Computed values

trigonal ZrSe2(0001) covered by rhombohedral RbTmS2(10-14), coincidence cell 2 | r2SCAN+rVV10 | work of separation 0.305 J/m² | shortest distance across 3.21 Å | interface dipole -0.628 eV
Cu(001) on Ta2O5(100) (B-type pentoxide structure) | r2SCAN+rVV10 (remark: this method failed a lab check: a work of adhesion's change between two substrates) | work of separation 0.990 J/m² | work of adhesion (at most twice the metal's surface energy) 0.989 J/m² | contact angle 121 degrees
tetragonal AlInP2(100) [zincblende (110)] covered by tetragonal BaMoO4(001), coincidence cell 2 | r2SCAN+rVV10 | work of separation 0.901 J/m² | shortest distance across 1.84 Å | interface dipole -1.81 eV
Fm-3m TiC(100) on Fm-3m Pt(111), fit 4 | r2SCAN+rVV10 | work of separation 3.49 J/m² | shortest distance across 2.06 Å | contact potential -1.17 eV
cubic LaPb3(111) covered by tetragonal Sn(101) | r2SCAN+rVV10 | work of separation 1.10 J/m² | shortest distance across 3.18 Å | contact potential 0.484 eV
cubic LaSe(100) covered by orthorhombic Nb2C(201) | r2SCAN+rVV10 | work of separation 1.91 J/m² | shortest distance across 2.45 Å | contact potential 1.68 eV
Sb(0001)/ZrSiO4(101) interface | r2SCAN+rVV10 (remark: this method failed a lab check: a work of adhesion's change between two substrates) | work of separation 0.430 J/m² | work of adhesion (at most twice the metal's surface energy) 0.434 J/m² | contact angle 63.6 degrees
tetragonal Mg2NF(001) covered by rhombohedral Ba2NF(10-14) | r2SCAN+rVV10 | work of separation 1.33 J/m² | shortest distance across 2.05 Å | interface dipole -1.19 eV
monoclinic PrNbO4(22-1) covered by cubic Au(111) | r2SCAN+rVV10 (remark: this method failed a lab check: work of separation) | work of separation 0.807 J/m²
cubic BaSnO3(100) covered by orthorhombic SiSe2(010) | r2SCAN+rVV10 | work of separation 0.379 J/m² | shortest distance across 2.99 Å | interface dipole -1.23 eV
trigonal PtS2(0001) covered by rhombohedral AlF3(0001) | r2SCAN+rVV10 | work of separation 0.179 J/m² | shortest distance across 2.94 Å | interface dipole 0.113 eV
orthorhombic TiSi(110) covered by orthorhombic Cu3Al(100) | r2SCAN+rVV10 | work of separation 2.52 J/m² | shortest distance across 2.27 Å | contact potential 0.559 eV
Al(001) on MgO(001) (rock salt structure) | r2SCAN+rVV10 (remark: this method failed a lab check: a work of adhesion's change between two substrates) | work of separation 0.520 J/m² | work of adhesion (at most twice the metal's surface energy) 0.522 J/m² | contact angle 124 degrees
monoclinic MnPS3(001) covered by hexagonal InGaO3(0001) | r2SCAN+rVV10 | work of separation 0.260 J/m² | shortest distance across 3.00 Å | interface dipole 0.298 eV
F-43m GaSb(100) on I4/mmm OsAl2(001) | r2SCAN+rVV10 | work of separation 1.72 J/m² | shortest distance across 2.55 Å | interface dipole 1.16 eV
monoclinic As2Se3(010) covered by tetragonal TiAlN2(110) [rock salt (100)] | r2SCAN+rVV10 (remark: this method failed a lab check: work of separation) | work of separation 0.982 J/m²
rhombohedral RbSmSe2(10-14) covered by orthorhombic ZrSi(111) | r2SCAN+rVV10 (remark: this method failed a lab check: work of separation) | work of separation 0.955 J/m²
cubic GaSb(110) covered by orthorhombic Ta3N5(001) | r2SCAN+rVV10 | work of separation 0.615 J/m² | shortest distance across 2.01 Å | interface dipole -0.486 eV
tetragonal V3B2(100) covered by tetragonal Ba2Nb5O9(001) | r2SCAN+rVV10 | work of separation 3.19 J/m² | shortest distance across 1.93 Å | contact potential -0.611 eV
monoclinic SrBi2O4(100) covered by orthorhombic Ca2Ge(011) | r2SCAN+rVV10 | work of separation 0.666 J/m² | shortest distance across 2.27 Å | interface dipole 0.557 eV
cubic CdS(100) covered by tetragonal HfO2(001), coincidence cell 2 | r2SCAN+rVV10 | work of separation 1.16 J/m² | shortest distance across 2.24 Å | interface dipole -0.972 eV
tetragonal CuGaS2(101) covered by cubic CsCl(110) | r2SCAN+rVV10 | work of separation 0.390 J/m² | shortest distance across 2.25 Å | interface dipole -1.76 eV
orthorhombic Ir2Si(001) covered by cubic HfN(100) | r2SCAN+rVV10 | work of separation 3.29 J/m² | shortest distance across 2.09 Å | contact potential -2.87 eV
cubic GaAs(100) covered by tetragonal Sr2ZnN2(001), coincidence cell 2 | r2SCAN+rVV10 | work of separation 1.50 J/m² | shortest distance across 1.90 Å | interface dipole -2.72 eV
cubic LaMg(100) covered by cubic Al(100), coincidence cell 3 | r2SCAN+rVV10 | work of separation 2.02 J/m² | shortest distance across 3.10 Å | contact potential 1.84 eV
cubic SrZrO3(100) covered by cubic Co(110), coincidence cell 3 | r2SCAN+rVV10 (remark: this method failed a lab check: work of separation) | work of separation 1.78 J/m²
P63mc CdBr2(0001) [4H polytype] on P4/mmm K2PtCl4(100) | r2SCAN+rVV10 | work of separation 0.157 J/m² | shortest distance across 3.40 Å | interface dipole 0.362 eV
orthorhombic ZrGe2(021) covered by orthorhombic ZrSi2(021) | r2SCAN+rVV10 | work of separation 3.10 J/m² | shortest distance across 2.48 Å | contact potential 0.181 eV
cubic Cu(111) covered by orthorhombic TaIrTe4(001), coincidence cell 2 | r2SCAN+rVV10 | work of separation 1.10 J/m² | shortest distance across 2.57 Å | contact potential -0.306 eV
Rh(111) on Sr2TiO4(001) (K2NiF4 structure) | r2SCAN+rVV10 (remark: this method failed a lab check: a work of adhesion's change between two substrates) | work of separation 1.13 J/m² | work of adhesion (at most twice the metal's surface energy) 1.13 J/m² | contact angle 125 degrees
monoclinic As2Se3(010) covered by cubic V(100), coincidence cell 2 | r2SCAN+rVV10 (remark: this method failed a lab check: work of separation) | work of separation 4.11 J/m²
P4132 Nb3Al2C(100) on Fm-3m TaN(100) | r2SCAN+rVV10 | work of separation 3.58 J/m² | shortest distance across 2.08 Å | contact potential 0.766 eV